At the r2SCAN+U level, CeCr(BO3)2 (R-3) (at 300 K) shows a lattice thermal conductivity (a) of 7.6 W/(m K), a lattice thermal conductivity (b) of 7.6 W/(m K) and a lattice thermal conductivity (c) of 5.2 W/(m K).